DFT results

| crystal | space group | theory | remark | result |
|---|---|---|---|---|
| Ru3Sb2Zr2 | R3m, no. 160 | DFT (r2SCAN) | signs depend on the cell's orientation | nonlinear optical coefficient d22 120 pm/V; nonlinear optical coefficient d33 80.0 pm/V; nonlinear optical coefficient d31 9.63 pm/V |
| Ba5Ga6O14 | Cmc2_1, no. 36 | DFT (r2SCAN) | signs depend on the cell's orientation | nonlinear optical coefficient d32 -0.23 pm/V; nonlinear optical coefficient d33 0.12 pm/V; nonlinear optical coefficient d31 0.08 pm/V |